Task: estimate the r2SCAN+rVV10 result for C<sub>9</sub>H<sub>10</sub>EuNO<sub>12</sub> (#2).
Answer: electrons per atom (filled shells, Eu 4f) 6.2, band centre from the valence band top (filled shells, Eu 4f) -0.89 eV, electrons per atom (filled shells, C 2p) 2.2, band centre from the valence band top (filled shells, C 2p) -5.20 eV, electrons per atom (filled shells, O 2p) 4.8 and band centre from the valence band top (filled shells, O 2p) -3.18 eV

Task: estimate the r2SCAN+rVV10 result for ScLuO<sub>2</sub>I<sub>2</sub> (#12).
Answer: electrons per atom (filled shells, O 2p) 4.9, band centre from the valence band top (filled shells, O 2p) -4.19 eV, electrons per atom (filled shells, I 5p) 5.3 and band centre from the valence band top (filled shells, I 5p) -1.88 eV